Simulation summary

La on Hf's site next to interstitial H in HfZrO4 (Pc) (polar orthorhombic phase, Hf and Zr in alternate (001) planes, charge +1, spin 1/2, about C1 symmetry, nucleus: Zr with 7 O at 2.02 to 2.30 Å, 4.01 Å from the atom with the most spin) was studied in PBEsol on HSE06 geometries (remark: a lower, rearranged state exists; the isotropic part lacks core polarization), where its axial ⁹¹Zr hyperfine coupling b (A∥ = a + 2b) equals -5.83 MHz. GaAlAs₂ (P-4m2) with a substitutional Mg concentration of 3.4×10²⁰/cm³ (3.12% of Ga lattice sites) (non-SOC calculation, ordered alloy host at its undoped r2SCAN lattice constants, periodic neutral impurity array) was studied in DFT (r2SCAN) (remark: the same calculation in HSE06 missed its lab check), where its rise of the absorption edge equals 0.168 eV, its optical effective mass of the holes equals 0.495 m_e and its unscreened plasma energy equals 0.976 eV. Within hybrid DFT (HSE06), a single O vacancy near where Al₂O₃ meets the As-terminated (001) face of GaAs (d = 4.0 Å from interface 1 (upper As-terminated GaAs(001)/a-Al₂O₃ interface) into amorphous Al₂O₃, coordinated by 3 Al) (remark: one site in one model) is found to have a net spin moment (charge state 0) of 0.00 μB and a shortest distance across the vacancy, Al-Al (charge state 0) of 3.25 Å. Within harmonic transition-state theory on r²SCAN+rVV10//rev-vdW-DF2, the reaction Ir(C2H4)2(acac)* → Ir(C2H4)2* + acac* on Ir(211) precovered with 2.2 Si per nm² (1.82 nm² cell, acac: acetylacetonate) (remark: the same calculation in rev-vdW-DF2 missed its lab check on clean surfaces' barriers; an adsorbed state may be short-lived; may be too fast, as any rise to the separated fragments isn't counted) is found to have a log10 of the forward rate constant in s⁻¹ (200 °C) of 7.2, a log10 of the forward rate constant in s⁻¹ (300 °C) of 8.3 and a log10 of the forward rate constant in s⁻¹ (400 °C) of 9.0. an extra Sc atom in amorphous fluorosilicate glass (SiOF) with 7% F (+2 charge state, Fermi level at the middle of the gap, averaged over supercells using the most stable site in each) was studied in r²SCAN+rVV10 on r²SCAN geometries (remark: not checked against measurements; the glass is a bond-switching model), where its solution energy (against bulk Sc) equals 0.03 eV and its solution energy (against a free Sc atom) equals -4.17 eV. An O atom (bonded to C; O-C 1.14 Å; one of 2 alike) of intact adsorbed Co2(CO)8 on pristine Cu(111) (adsorption density 1.14 nm⁻²) was studied in r²SCAN on r²SCAN+rVV10 geometries (remark: at best metastable, as a reacted form is lower; a charge-transfer final state, so the main line may lie higher), where its Bader charge of O (with the core hole, counting its charge) equals -0.70 e and its adsorbate's gain of Bader electrons with the core hole (which overstates the charge transfer) equals 0.95. The (F_O–C_Al) defect complex in alpha-Al₂O₃ (R-3c) (charge +3, spin 1/2, about C1 symmetry, nucleus: O with 3 Al at 1.80 to 1.85 Å, 2.65 Å from the atom with the most spin) was studied in hybrid DFT (HSE06), where its net p spin on the atom (in its PAW sphere) equals 0.025 electrons. the second transition state in the aqueous cleavage of the Si-Si bond of SiH(OH)-Si on an edge of a ten-atom cage cut from silicon and capped with H, as on a (100) face (a cluster model of silicon) by water (helped by H3PO4) (3 further explicit waters, etchant at 1 mol/L, associative path; at this point: Si-Si breaks) was studied in ωB97M-V/SMD//B3LYP-D4, where its Si-Si Wiberg bond order (bond to the leaving group) equals 0.12, its intrinsic atomic orbital charge on the central Si equals 1.19 e and its intrinsic atomic orbital charge on the leaving Si equals -0.41 e. A Ga atom (bonded to 4 O; 3.85 Å from the defect) at an O vacancy with one H 4.2 Å away (charge -1; as H on metal; the missing O was bonded to 4 Zn; the metals nearest to the vacant site are Zn at 1.5 Å, Zn at 1.7 Å, In at 2.1 Å, Zn at 2.7 Å and Zn at 3.3 Å) in amorphous In-Ga-Zn oxide (In:Ga:Zn = 1:1:4) was studied in HSE06 on r²SCAN geometries (remark: such values missed their lab check; a learned potential made the glass; it may ionize in a larger cell; metals trap two of the electrons, and in HSE06 such forms are almost never as stable as charge +1), where its quadrupole coupling C_Q of ⁷¹Ga equals -14.5 MHz. An ordered monolayer of the phosphonic acid C18H39O3P (R-PO(OH)2 → RPO3H* + ½ H2, R = octadecyl) on pristine Ti(0001) (coverage 4.49 molecules nm⁻², 1 per surface cell) was studied in r²SCAN+rVV10 on rev-vdW-DF2 geometries (remark: not checked against measurements; r2SCAN+rVV10's magnetism here may be an artefact), where its work function of the uncoated surface equals 4.62 eV. Within hybrid DFT (HSE06), Cl on O's site in amorphous InGaZnO4 (cooled at 270 K/ps) (at an O site originally bonded to Zn at 1.87 Å, Zn at 1.98 Å, In at 2.08 Å, In at 2.22 Å) (remark: a learned potential made the glass; not checked against measurements; one site in one model; one of its charges may have a lower form; includes a lasting rearrangement of the glass) is found to have a transition level below conduction band (+1/-1) of -0.67 eV. Within DFT (r2SCAN), substitutional Mg on the Ti site in amorphous Ti₄₂C₁₇N₄₁ (sample mean, one value per site) (remark: not checked against measurements; a learned potential made the glass; only 2 sites gave a value; sites were chosen for an easy hop of the host's atom) is found to have a binding energy to a neighbouring Ti vacancy (positive if they attract) of 0.36 eV and an activation energy of the vacancy hop relative to Ti's own (barrier difference less binding) of -1.47 eV. the aqueous cleavage of the Ga-N bond of Ga(OH)F(H2O)-NHGa(OH)2(H2O) (a cluster model of GaN) by HF2⁻ (3 further explicit waters, etchant at 1 mol/L, a path on which the metal first binds the new group) was studied in LC-ωPBE-D3(BJ)/SMD//B3LYP-D4 (remark: this method missed its lab check; the metal has fewer neighbors than in many solids, so may react far more easily than its film; the metal may hold too few waters; ωB97M-V's barriers on metals are below measured ones; forms with a further bridge, which can be much lower, were left out), where its Gibbs energy barrier at 25 °C (largest rise from the reactants or any minimum reached first) equals 66.8 kJ/mol and its log10 of the Eyring rate per bond in s⁻¹ (25 °C, 1 mol/L of etchant) equals 1.1. Within r²SCAN+rVV10 on rev-vdW-DF2 geometries, an ordered monolayer of the carboxylic acid C13H23F3O2 (R-COOH → RCOO* + ½ H2, R = 12,12,12-trifluorododecyl) on bare RuAl(110) (3.19 molecules per nm², 2 per cell) (remark: not checked against measurements; r2SCAN+rVV10's magnetism here may be an artefact) is found to have a reaction energy per molecule (from the uncoated surface and the gas, negative if favourable) of -2.32 eV and a work function of the uncoated surface of 4.81 eV. the splitting of surface-bound Co(CH₂CHCH₂)(CO)₃ into surface-bound Co(CH₂CHCH)(CO)₃ and H on the Co/Si-terminated (100) face of CoSi already carrying 2.6 N(CH₃)₂ adsorbates per square nanometer (1.56 nm² of surface per periodic cell) was studied in harmonic transition-state theory on optB88-vdW//rev-vdW-DF2 (remark: the same calculation in rev-vdW-DF2 missed its lab check on clean surfaces' barriers; may be too fast, as any rise to the separated fragments isn't counted), where its log10 of the reaction probability per collision from the gas (300 °C, if the layer doesn't block it) equals 0.0. the gas-phase reaction IrCl3 → IrCl2 + Cl was studied in r²SCAN+rVV10//PBE0-D3(BJ) (remark: not checked against measurements; spin-orbit coupling is treated only roughly), where its reaction enthalpy at 298 K equals 267.4 kJ/mol. the transition state of the gas-phase protolysis Ni(Me-amd)2 + N2H4 → Ni(Me-amd)(NH2NH) + HMe-amd (singlet path; HMe-amd: N,N'-dimethylacetamidine, Me-amd: N,N'-dimethylacetamidinate) was studied in ωB97X-D3(BJ), where its Ni-N distance (breaking bond) equals 1.93 Å, its Ni-N Mayer bond order (breaking bond) equals 0.58, its H-N distance (breaking bond) equals 1.33 Å, its H-N Mayer bond order (breaking bond) equals 0.49, its Ni-N distance (forming bond) equals 1.89 Å and its Ni-N Mayer bond order (forming bond) equals 0.75. Within ωB97M-V/SMD//B3LYP-D4 with no outer waters, the aqueous equilibrium [Y(C2H4NO2)(H2O)6]²⁺ + C2H4NO2⁻ ⇌ [Y(C2H4NO2)2(H2O)4]⁺ + 2 H2O (ligand, in any protonation state: glycinate) (remark: this method missed its lab check; the method's mean absolute error on like measurements is 9.3 log units) is found to have a log10 of the binding constant at 25 °C of 9.9 and a standard Gibbs energy of reaction at 25 °C of -56.6 kJ/mol. the reaction Rh(C2H4)2(acac)* → Rh(C2H4)2* + acac* on Rh(211) precovered with 11.2 B per nm² (1.78 nm² cell, acac: acetylacetonate) was studied in harmonic transition-state theory on rev-vdW-DF2 (remark: this method missed its lab check on clean surfaces' barriers; may be too fast, as any rise to the separated fragments isn't counted), where its log10 of the forward rate constant in s⁻¹ (200 °C) equals 10.0, its log10 of the forward rate constant in s⁻¹ (300 °C) equals 10.6 and its log10 of the forward rate constant in s⁻¹ (400 °C) equals 11.0. silicon–carbon bond rupture by HF together with a second HF in water for the Si(OH)₂F–CH₃ cluster representing a low-k organosilicate (3 extra explicit H2O, [preassociated etchant] = 1 M, associative mechanism) was studied in LC-ωPBE-D3(BJ)/SMD//B3LYP-D4 (remark: this method missed its lab check; B3LYP-D4 and ωB97M-V disagree, so the saddle may be misplaced), where its Gibbs energy barrier at 25 °C (largest rise from the reactants or any minimum reached first) equals 144.7 kJ/mol and its log10 of the Eyring rate per bond in s⁻¹ (25 °C, 1 mol/L of preassociated etchant) equals -12.6. Cd_Zr in m-ZrO₂ (net magnetization 0 μB (q = 0), 1 μB (q = -1)) was studied in DFT (r2SCAN) (remark: one charge is never the lowest (negative U); one vibration describes it poorly; the host also self-traps holes; from an extrapolated curve; such barriers missed their lab check, and real ones can be far lower), where its classical capture barrier from the configuration-coordinate curves (hole capture at charge -1) equals 0.49 eV and its Marcus capture barrier (hole capture at charge -1) equals 0.60 eV. the aqueous-phase reaction between NH₂OH and SiH(SiH₃)(OSiH₃)₂ forming Si(ONH₂)(SiH₃)(OSiH₃)₂ and H₂ (undissociated solutes at 1 mol L⁻¹ in pure water, no explicit solvent molecules) was studied in ωB97M-V/C-PCM//B3LYP-D4 (remark: checked against only a few measurements), where its Gibbs energy of reaction at 25 °C equals -86.2 kJ/mol. Within DFT (r2SCAN), host Al-O bond close to the interface of an amorphous Al₂O₃ film on amorphous SiO₂ (0.1 Å into the amorphous Al2O3 from interface 2, total charge 0, reaction: Al-O + H2 → Al-H + H-O) (remark: one path at one site in one model; the bonds that change differ from those named; more than one step, with one saddle converged; only H's modes are counted, with one too many at the saddle; not checked against measurements) is found to have a zero-point correction to the forward barrier (with hydrogen) of 0.099 eV, a zero-point correction to the forward barrier (with deuterium) of 0.070 eV, a zero-point correction to the reverse barrier (with hydrogen) of -0.025 eV, a zero-point correction to the reverse barrier (with deuterium) of -0.018 eV, a zero-point correction to the reaction energy (with hydrogen) of 0.124 eV and a zero-point correction to the reaction energy (with deuterium) of 0.087 eV. Within rev-vdW-DF2//r²SCAN+rVV10, the ligand transfer Cl* + SiI(CH3)3 → I* + SiCl(CH3)3, which hands I to a top Hf atom (originally bonded to 4 O and 3 Cl) on chlorinated monoclinic HfO2(-111), with 9.2 Cl per nm² (1.31 nm² cell) (remark: not checked against measurements; a far lower form of the product probably exists; includes the strain of a crowded layer) is found to have a reaction energy (from the separated reactants to the separated products) of 0.14 eV and a reaction energy (from the separated reactants to the adsorbed products, before desorption) of 1.61 eV. Within rev-vdW-DF2, adsorbed SiCl₃N(CH₃)₂ on Ni–Si-terminated NiSi(010) (lattice constants ordered b < a < c) (remark: this method missed its lab check) is found to have an adsorption energy (negative if bound) of -0.67 eV and a formation energy (against CH4(g), NH3(g), SiH4(g), HCl(g) and H2(g)) of -1.76 eV. the reaction SiCl2I* → SiClI* + Cl* on Si-terminated Mo5Si3(110) was studied in RPBE//rev-vdW-DF2 (remark: further bonds break past the saddle), where its activation barrier from the adsorbed reactant equals 0.06 eV. Within LAK ΔSCF on r²SCAN geometries, a metal with a share of the trapped electrons at an O vacancy holding one H (charge -1; with two electrons trapped on metals) in amorphous indium gallium zinc oxide with an atomic ratio of In:Ga:Zn = 1:3:6 (remark: not checked against measurements; a learned potential made the glass; without the cell's charged background, about 0.2 eV higher per unit of positive charge; some sites may ionize in a larger cell; some sites aren't minima in HSE06; some sites include a lasting rearrangement of the glass; most sites are probably less stable than at charge +1) is found to have a core-level Ga 2p binding-energy shift (relative to its element's mean in the defect-free film, mean over 23 sites where that is Ga) of -0.59 eV, a core-level Ga 2p binding-energy shift (relative to its element's mean in the defect-free film, lowest of 23 sites where that is Ga) of -1.08 eV and a core-level Ga 2p binding-energy shift (relative to its element's mean in the defect-free film, highest of 23 sites where that is Ga) of -0.16 eV. Within RPBE, diffusion of the pair of substitutional Ni and a vacancy on Si sites in bulk C11b WSi2 (remark: not checked against measurements) is found to have a migration barrier of 0.47 eV. Site-exchange disorder in ScAl (Pm-3m) (Bragg–Williams order parameter 0.75, with 1 for perfect order and 0 for complete disorder, initialized ferromagnetically) was studied in r²SCAN on PBEsol geometries (remark: this functional tends to overestimate metals' moments; relaxed without spin), where its mean size of an atom's magnetic moment equals 0.03 μB and its largest size of an atom's magnetic moment equals 0.40 μB. N on As's site with added H near the interface of Al2O3 on As-terminated In0.5Ga0.5As(001) (3.8 Å beneath the top (001) surface of In₀.₅Ga₀.₅As, As-terminated, in contact with Al₂O₃, interface 1) was studied in DFT (r2SCAN) (remark: one site in one model; not checked against measurements), where its passivation reaction energy (negative if exothermic) exchanging atoms with H2 molecules (Fermi level at mid-gap of In0.5Ga0.5As) equals -0.57 eV. Within r²SCAN+rVV10, the ligand transfer F* + Hhfac → hfac* + HF, which hands hfac to a top Ga atom (originally bonded to 3 F and 2 O) on fluorinated β-Ga₂O₃(010), θ(F) = 11.6 nm⁻² (simulation cell with a 1.37 nm² cross-section parallel to the surface) (remark: not checked against measurements; the surface is metastable, as it has a lower form) is found to have an energy of the most strongly bound state found (relative to the separated reactants) of -2.15 eV and a reaction energy (from the most strongly bound state found to the separated products) of 1.10 eV. Within DFT (r2SCAN), polar orthorhombic (Pca21) Hf₀.₅Zr₀.₅O₂ with Sn on 6.25% of the cation sites (ε = +2% (biaxial), (111) film, Hf₁₅Zr₁₅Sn₂O₆₄ SQS supercell, uniform P reversal along the tetragonal-mediated path) (remark: the same calculation in r2SCAN+rVV10 missed its lab check; real films switch at far lower fields) is found to have an intrinsic coercive field from the path's steepest slope (forward) of 9.8 MV/cm and an intrinsic coercive field from the path's steepest slope (backward) of 9.9 MV/cm.